Computed values

At the PBEsol at r2SCAN's lattice level, Ga on As's site next to interstitial Li in zinc-blende GaAs (F-43m) (charge -1, C3v symmetry) shows a length of the shortest Li–Ga bond at the defect center in a supercell of 64 lattice sites with single-k-point sampling of 2.443 Å.